crystal & space group & case & functional & remark & result \\
\hline
orthorhombic Ni$_{5}$Al$_{3}$ & No. 65 & vacancy–nitrogen complex (Vac$_{Ni}$–N$_{i}$), Ni vacancy at Wyckoff 2a, a < b setting & r2SCAN & - & Ω$_{rel}$ (supercell size: 192 sites) 5.0 Å3; shortest defect–Al distance 1.87 Å; distance from the N defect atom to the center of the vacant site 1.69 Å; Bader charge on the N point-defect atom -2.09 e \\
cubic Y2O3 & Ia-3 & Si on Y's site next to interstitial O, in its lowest form at each charge & HSE06 & the pair may not be bound; not checked against measurements & relaxation volume for q = -3, E$_{F}$ at the VBM 10.8 Å3; relaxation volume at charge -3, Fermi level at the bottom of the conduction band -3.2 Å3; min. slope of formation energy vs. (001) biaxial tensile strain across orientational variants of the defect, q = -3, E$_{F}$ = VBM -169 meV/%; biaxial strain coefficient of the defect formation energy ((001) plane, tensile positive), highest value over all orientations, charge state -3, Fermi energy at the valence-band edge -62 meV/%; dE_f/dε for uniaxial stress ∥ [110] (ε > 0 in tension, q = -3, E$_{F}$ = E$_{VBM}$, min. over orientations) -119 meV/%; max ∂E$_{form}$/∂ε for [110] uniaxial stress, tension positive, maximum taken over orientations, charge state q = -3, ε$_{F}$ = VBM 27 meV/% \\
hexagonal pentatitanium trisilicide (Ti$_{5}$Si$_{3}$) & No. 193 & hydrogen diffusing interstitially, at the highest-energy transition state for diffusion along [001], H coordinated by 3 Ti & r2SCAN & rough, from a coarse k-mesh & relaxation volume ΔV$_{rel}$ 2.1 Å3 \\
germanium (Ge) & - & indium–bismuth complex (InGe–BiGe), lowest-energy configuration for each charge state & r2SCAN & - & defect relaxation volume for q = 0 27.2 Å3; slope of the defect formation energy versus biaxial strain in the (001) plane (tensile positive) for charge state 0 -159 meV/%; strain sensitivity of the defect formation energy under [110] uniaxial tensile stress, signed minimum over orientations (q = 0) -82 meV/%; rate of change of the formation energy with uniaxial-stress tensile strain along [110], q = 0, highest value over orientations -73 meV/% \\
bromellite (beryllium monoxide) & - & hydrogen–boron complex (H$_{i}$–B$_{Be}$), lowest-energy configuration for each charge state & HSE06 & the pair may not be bound; not checked against measurements & relaxation volume for q = +2, E$_{F}$ at the VBM 3.4 Å3; relaxation volume at charge +2, Fermi level at the bottom of the conduction band 19.4 Å3; gradient of formation energy against tensile biaxial strain, (001) plane, charge +2, p-type limit (E$_{F}$ at VBM) 54 meV/%; dE_f/dε for uniaxial stress ∥ [100] (ε > 0 in tension, q = +2, E$_{F}$ = E$_{VBM}$, min. over orientations) 18 meV/%; max ∂E$_{form}$/∂ε for [100] uniaxial stress, tension positive, maximum taken over orientations, charge state q = +2, ε$_{F}$ = VBM 25 meV/% \\
rhombohedral lanthanum aluminium oxide & No. 167 & nitrogen–calcium complex (NO–CaLa), lowest-energy configuration for each charge state & HSE06 & rough, as the host's stress is far from linear; not checked against measurements & relaxation volume for q = +2, E$_{F}$ at the VBM 7.0 Å3; relaxation volume at charge +2, Fermi level at the bottom of the conduction band 4.1 Å3; gradient of formation energy against tensile biaxial strain, (001) plane, charge +2, p-type limit (E$_{F}$ at VBM) -169 meV/%; dE_f/dε for uniaxial stress ∥ [100] (ε > 0 in tension, q = +2, E$_{F}$ = E$_{VBM}$, min. over orientations) -154 meV/%; max ∂E$_{form}$/∂ε for [100] uniaxial stress, tension positive, maximum taken over orientations, charge state q = +2, ε$_{F}$ = VBM 64 meV/% \\
cubic diindium trioxide & - & oxygen–gallium complex (O$_{i}$–Ga$_{In}$), lowest-energy configuration for each charge state & DD-r2SCAN & not checked against measurements & relaxation volume for q = +2, E$_{F}$ at the VBM 5.9 Å3; relaxation volume at charge +2, Fermi level at the bottom of the conduction band 17.3 Å3; min. slope of formation energy vs. (001) biaxial tensile strain across orientational variants of the defect, q = +2, E$_{F}$ = VBM -142 meV/%; biaxial strain coefficient of the defect formation energy ((001) plane, tensile positive), highest value over all orientations, charge state +2, Fermi energy at the valence-band edge 71 meV/%; dE_f/dε for uniaxial stress ∥ [110] (ε > 0 in tension, q = +2, E$_{F}$ = E$_{VBM}$, min. over orientations) -73 meV/%; max ∂E$_{form}$/∂ε for [110] uniaxial stress, tension positive, maximum taken over orientations, charge state q = +2, ε$_{F}$ = VBM 45 meV/% \\
columbium (Nb) & - & substitutional hafnium dopant (HfNb) & r2SCAN & the same calculation in PBEsol missed its lab check & relaxation volume ΔV$_{rel}$ 3.7 Å3; strain derivative of the formation energy under tensile biaxial strain in the (110) plane -19 meV/%; dE_f/dε (uniaxial stress ∥ [100], tensile ε > 0) -12 meV/% \\